Computed values

| Crystal | Case | Theory | Remark | Zn Bader charge q (ground state) [e] | Shift in the QTAIM atomic charge of Zn from its value in the defect-free crystal [e] |
|---|---|---|---|---|---|
| ZnO (zinc oxide) | V_O-Li_Zn complex, charge -1, atom: Zn with 3 O at 2.02 Å and 2 Zn at 2.67 to 2.68 Å, 1.7 Å from the defect | DFT (r2SCAN) | the vacancy's electrons may be shared out unevenly | 0.87 | -0.40 |